{"formula": "α-Al₂O₃(0001) with a hydroxylated surface: terminal OH 5.1 nm⁻², bridging OH 5.1 nm⁻²", "case": "reaction O-H* + ZrCp(NMe2)3 → O-Zr(C5H5)(NMe2)2* + HNMe2 (first ligand exchange), 1.37 nm² cell", "xc": "r2SCAN+rVV10", "remark": "not checked against measurements; other bonds change too", "energy change on going from the separated reactants to the separated products [eV]": -1.37, "reaction energy from separated reactants to adsorbed products, before desorption [eV]": -2.22, "energy cost of desorbing the gaseous product from the surface [eV]": 0.85}
{"formula": "reaction TiCpCl* → Ti(Cp)* + Cl* on Si/Ti-terminated C54-TiSi2(131) (axes a < b < c)", "xc": "RPBE//rev-vdW-DF2", "remark": "this method puts whole depositions too far uphill", "energy of reaction with all species adsorbed separately [eV]": 0.64}
{"formula": "reaction Ni(CH₂CHCH)* → Ni* + CH₂CHCH* on Al/Ni-terminated NiAl(110) precovered with 6.4 Al(CH₃) per nm²", "case": "0.94 nm² cell", "xc": "r2SCAN+rVV10//rev-vdW-DF2", "remark": "this method puts whole depositions too far uphill; the layer rearranges into a higher form than its reference, and a lower one may exist; an adsorbed state may be short-lived", "energy of reaction with all species adsorbed separately [eV]": -0.22}
{"formula": "F-terminated rutile TiO₂(110) with terminal and bridging fluorine densities of 5.2 and 5.2 nm⁻², respectively", "case": "etch step *TiF + *O + HF(g) + H2O(g) → *TiF-F + *O-H + H2O(g) (HF splitting its H-F bond over TiF and O, with H2O as the proton's relay), 1.15 nm² cell", "xc": "rev-vdW-DF2//r2SCAN+rVV10", "remark": "not checked against measurements; sensitive to the slab's thickness; the product is barely a minimum; the surface is metastable, as it has a lower form", "reaction energy from the separated reactants to the adsorbed products, before desorption [eV]": 0.12}
{"formula": "PH_ads → H_ads + P_ads on Ni₂Al₃(10-11), Al-terminated", "xc": "rev-vdW-DF2", "remark": "not checked against measurements", "energy of reaction with all species adsorbed separately [eV]": -1.06}
{"formula": "amorphous Si2N2O", "case": "reaction Si-N + CH3OH → Si-OCH3 + H-N of one molecule with one Si-N bond, at one 1.74 Å bond picked for a low product, with the attacked Si bonded to 1 O and 3 N, and the leaving N to 3 Si at angles of 115° and 121° to the bond", "xc": "PBE0-D3(BJ) on r2SCAN+rVV10 geometries", "remark": "the same calculation in r2SCAN+rVV10 missed its lab check on reaction energies; a learned potential made the glass; the attacked bond doesn't fully break", "ΔE_rxn (vs. free molecule + empty glass, negative = favourable) [eV]": -0.93}
{"formula": "reaction Ir(CH2CHCHCH2)(Cp)* + O* → Ir(Cp)* + CH2CHCH(CH2)O* on Ir(100)", "xc": "optB88-vdW//rev-vdW-DF2", "remark": "this method puts whole depositions too far uphill", "energy of reaction with all species adsorbed separately [eV]": -3.73}
{"formula": "hydroxylated bixbyite In₂O₃(111) (3.4 bridging OH nm⁻²)", "case": "reaction OH* + H2S → SH* + H2O (surface group's replacement), 1.78 nm² cell", "xc": "r2SCAN+rVV10", "remark": "not checked against measurements; the product isn't quite the equation's", "energy change on going from the separated reactants to the separated products [eV]": -0.60, "reaction energy from separated reactants to adsorbed products, before desorption [eV]": -1.07, "energy cost of desorbing the gaseous product from the surface [eV]": 0.47}
{"formula": "bond scission of adsorbed CH₃C(CH₃)OH that gives CH₃C(CH₃)O* and H* on platinum (111)", "xc": "rev-vdW-DF2", "remark": "not checked against measurements", "energy of reaction with all species adsorbed separately [eV]": 0.14}
{"formula": "the reaction MoCl5* + SiH3* → MoCl4* + SiH3Cl* on Mo/Si-terminated tetragonal MoSi2(110)", "xc": "optB88-vdW//rev-vdW-DF2", "remark": "this method puts whole depositions too far uphill", "energy of reaction with all species adsorbed separately [eV]": -0.40}
{"formula": "surface reaction NH₃* + Br* → NH₂* + HBr* on D0₂₃-structured ZrAl₃(110) terminated by Al", "xc": "optB88-vdW//rev-vdW-DF2", "remark": "not checked against measurements", "energy of reaction with all species adsorbed separately [eV]": 1.02}
{"formula": "elementary step Al(N(CH₃)₂)(ads) → Al(ads) + N(CH₃)₂(ads) on the mixed Al/Ru-terminated RuAl(110) surface", "xc": "optB88-vdW//rev-vdW-DF2", "remark": "this method puts whole depositions too far uphill", "energy of reaction with all species adsorbed separately [eV]": 0.40}
{"formula": "clean wurtzite ZnO(10-10) surface", "case": "etch step SF4(g) → F (on 2 Zn) + SF3 (on 1 O) (SF4 breaking its S-F bond), 1.34 nm² cell", "xc": "RPBE//r2SCAN+rVV10", "remark": "not checked against measurements", "E(product) − E(separated reactants) [eV]": -0.48}
{"formula": "dissociation of adsorbed SiH₄ into adsorbed SiH₃ and adsorbed H on the Si-terminated (011) surface of IrSi (b < a < c setting) precovered with 7.6 Si per nm²", "case": "1.57 nm² cell", "xc": "r2SCAN+rVV10//rev-vdW-DF2", "remark": "not checked against measurements", "energy of reaction with all species adsorbed separately [eV]": -1.16}
{"formula": "SiI₃CH₃(a) → CH₃(a) + SiI₃(a), Ti₅Si₃(0001), Si/Ti termination", "xc": "RPBE//rev-vdW-DF2", "remark": "not checked against measurements; the program warned about an electronic state", "energy of reaction with all species adsorbed separately [eV]": -2.01}
{"formula": "reaction CNH2* → NH2* + C* on Sc/Si-terminated ScSi(010) (axes c < a < b)", "xc": "optB88-vdW//rev-vdW-DF2", "remark": "not checked against measurements", "energy of reaction with all species adsorbed separately [eV]": -0.94}
{"formula": "*CH₃CH(CH₃)NCCH₃ → *CH₃CH(CH₂)NCCH₃ + *H on the Co/Si-terminated CoSi₂(110) facet", "xc": "optB88-vdW//rev-vdW-DF2", "remark": "not checked against measurements", "energy of reaction with all species adsorbed separately [eV]": 0.34}
{"formula": "the reaction cyclo[C(CH3)(CHC(CH3)(O))OSi]* → SiC(CH3)(CHC(CH3)(O))(O)* on Rh(100)", "xc": "rev-vdW-DF2", "remark": "not checked against measurements", "energy of reaction with all species adsorbed separately [eV]": 1.75}
{"formula": "reaction SiH₃Cl* → SiH₃* + Cl* on Si-terminated tetragonal WSi₂(112) precovered with 4.8 CH₃ per nm²", "case": "1.24 nm² cell", "xc": "RPBE//rev-vdW-DF2", "remark": "not checked against measurements", "energy of reaction with all species adsorbed separately [eV]": 1.16}
{"formula": "elementary step AlH(CH₃)Cl* → AlH(CH₃)* + Cl* on the Al/Cu-terminated η2-CuAl(001) surface, with cell axes ordered b < c < a", "xc": "optB88-vdW//rev-vdW-DF2", "remark": "this method puts whole depositions too far uphill", "energy of reaction with all species adsorbed separately [eV]": 0.00}
{"formula": "reaction Ta(N(CH3)2)5(NH3)* → Ta(HN(CH3)2)(N(CH3)2)4(NH2)* on N-terminated ε-TaN(10-11)", "xc": "r2SCAN+rVV10//rev-vdW-DF2", "remark": "this method puts whole depositions too far uphill", "energy of reaction with all species adsorbed separately [eV]": -0.99}
{"formula": "the reaction Al(CH3CH(CH2)CH3)3* + CuI* → Al(CH3CH(CH2)CH3)3I* + Cu* on Al/Cu-terminated θ-CuAl2(101)", "xc": "optB88-vdW//rev-vdW-DF2", "remark": "this method puts whole depositions too far uphill", "energy of reaction with all species adsorbed separately [eV]": 0.12}
{"formula": "monoclinic HfO₂(-111) with hydroxyl coverages of 2.3 OH/nm² (terminal) and 2.3 OH/nm² (bridging)", "case": "reaction O-H* + VCl4 → O-VCl3* + HCl (first ligand exchange), 1.31 nm² cell", "xc": "RPBE//r2SCAN+rVV10", "remark": "not checked against measurements", "ΔE_rxn from the separated reactants to the separated products, at the most favourable site found [eV]": -0.62}
{"formula": "reaction Hf(cyclo[CCHCHCHCH])CpCl* → Hf(cyclo[CCHCHCHCH])Cl* + (Cp)* on Hf/N-terminated HfN(100)", "xc": "RPBE//rev-vdW-DF2", "remark": "this method puts whole depositions too far uphill", "energy of reaction with all species adsorbed separately [eV]": 0.04}
{"formula": "the reaction CH3OH* → CH3O* + H* on Ru(0001) precovered with 1.3 dmpd per nm²", "case": "1.59 nm² cell, dmpd: 2,4-dimethylpentadienyl", "xc": "optB88-vdW//rev-vdW-DF2", "remark": "not checked against measurements", "energy of reaction with all species adsorbed separately [eV]": -0.58}
{"formula": "reaction Mo(cyclo[CCHCHCHCH])* → Mo* + cyclo[CCHCHCHCH]* on Mo/N-terminated β-Mo2N(001)", "xc": "rev-vdW-DF2", "remark": "this method puts whole depositions too far uphill", "energy of reaction with all species adsorbed separately [eV]": 0.60}
{"formula": "CaMgSi₂O₆ with an amorphous structure", "case": "reaction Si-O + HF → Si-F + H-O of one molecule with one Si-O bond, at one 1.62 Å bond picked for a low transition state, with the attacked Si bonded to 4 O, and the leaving O to 1 Si and 2 Mg at angles of 110° and 120° to the bond", "xc": "r2SCAN+rVV10", "remark": "this method missed its lab check on reaction energies; a learned potential made the glass; other bonds change too; the search is unsure in glasses with a metal; the attacked bond doesn't fully break", "ΔE_rxn (vs. free molecule + empty glass, negative = favourable) [eV]": -0.80}
{"formula": "the reaction H2O* + O* → 2 OH* on Al/Co-terminated CoAl(110) precovered with 6.6 AlCl per nm²", "case": "0.91 nm² cell", "xc": "rev-vdW-DF2", "remark": "not checked against measurements; an adsorbed state may be short-lived", "energy of reaction with all species adsorbed separately [eV]": -0.35}
{"formula": "Si(100)-2×1 with the dangling bond of every dimer atom saturated by one H", "case": "etch step H2O2(g) → H2O (near the surface, with no covalent bond to it) + O (on the site's neighbour Si and a further Si), with the surface's Si-Si parted (the first reaction of H2O2 near the Si-Si back bond of (*Si)2(*SiH)SiH; biaxially strained by -2%), 1.14 nm² cell", "xc": "HSE06-D3(BJ)//r2SCAN+rVV10", "remark": "not checked against measurements; a structure isn't fully relaxed", "E(product) − E(separated reactants) [eV]": -2.08}
{"formula": "Si0.5Ge0.5(100)-(2×1), with one F on each dimer atom", "case": "etch step F(g) → F (on its neighbour Si), with the surface's Si-Si parted (the first reaction of F• near the Ge-Si back bond of (*Ge)(*Si)(*SiF)GeF), near the site: one Si atom starts bonded to Si at 2.34, Si at 2.37, Si at 2.37, Ge at 2.40 Å, 1.22 nm² cell", "xc": "RPBE//r2SCAN+rVV10", "remark": "not checked against measurements; one random arrangement of the alloy", "E(product) − E(separated reactants) [eV]": -3.04}
{"formula": "bare 4H-SiC(11-20)", "case": "etch step F2(g) → F (on 1 C) + F (on 1 Si) (F2 breaking its F-F bond), 1.07 nm² cell", "xc": "HSE06-D3(BJ)//r2SCAN+rVV10", "remark": "not checked against measurements", "E(product) − E(separated reactants) [eV]": -6.82}
{"formula": "HCOOH* + I* → HCOO* + HI* on Mo(321) predosed to 5.4 I per nm²", "case": "1.11 nm² cell", "xc": "optB88-vdW//rev-vdW-DF2", "remark": "not checked against measurements; the layer rearranges into a higher form than its reference, and a lower one may exist", "energy of reaction with all species adsorbed separately [eV]": 0.30}